First-principles data

hexagonal In2GaAlO6 (No. 187), neutral Ga on the In site, 30-atom simulation cell | DFT-PBEsol | mean outward NN displacement Δr around the defect: -0.132 Å | largest displacement of a host atom: 0.134 Å
In4AlAs5 (Cm), neutral In vacancy (site 1 of 4), 30-atom cell | DFT-r2SCAN | mean outward NN displacement Δr around the defect: -0.260 Å | largest displacement of a host atom: 0.311 Å
tetragonal CaMnSi (No. 129), neutral Mn on the Si site, 24-atom simulation cell | DFT-PBEsol (remark: doubtful) | mean outward NN displacement Δr around the defect: -0.019 Å | largest displacement of a host atom: 0.038 Å
tetragonal Pb2AlNbO6 (No. 123), neutral Pb on the Al site, 40-atom simulation cell | DFT (LDA) | mean outward NN displacement Δr around the defect: 0.140 Å | largest displacement of a host atom: 0.156 Å
L12 NbRu3 (Pm-3m), neutral Ru vacancy, 32-atom cell | DFT-PBE | mean outward NN displacement Δr around the defect: -0.015 Å | largest displacement of a host atom: 0.040 Å
orthorhombic NbWMo2 (No. 35), neutral vacancy on the Mo sublattice (8-fold site), 36-atom simulation cell | DFT-PBE | mean outward NN displacement Δr around the defect: -0.019 Å | largest displacement of a host atom: 0.047 Å
tetragonal Li2GaAlTe4 (No. 82), neutral Al on the Ga site, 32-atom simulation cell | DFT-PBE | mean outward NN displacement Δr around the defect: -0.015 Å | largest displacement of a host atom: 0.018 Å
trigonal TiWN (No. 156), neutral vacancy on the W sublattice, 27-atom simulation cell | DFT-PBEsol | mean outward NN displacement Δr around the defect: 0.028 Å | largest displacement of a host atom: 0.064 Å
rhombohedral CrGaO3 (No. 161), neutral vacancy on the Cr sublattice, 40-atom simulation cell | DFT-r2SCAN | mean outward NN displacement Δr around the defect: 0.151 Å | largest displacement of a host atom: 0.204 Å
monoclinic WMo2Ge6 (No. 12), neutral Mo on the Ge site (next to 5 Ge and 5 Mo), 27-atom simulation cell | DFT-PBEsol | mean outward NN displacement Δr around the defect: -0.020 Å | largest displacement of a host atom: 0.098 Å
monoclinic MnPd4Zn (No. 11), neutral Mn on the Pd site (next to 2 Mn, 8 Pd and 3 Zn), 24-atom simulation cell | DFT-PBE (remark: not the ground state) | mean outward NN displacement Δr around the defect: -0.006 Å | largest displacement of a host atom: 0.150 Å
trigonal MgCd2Zn3O6 (No. 156), neutral vacancy on the Cd sublattice (site 2 of 2), 36-atom simulation cell | DFT-PBE | mean outward NN displacement Δr around the defect: 0.083 Å | largest displacement of a host atom: 0.210 Å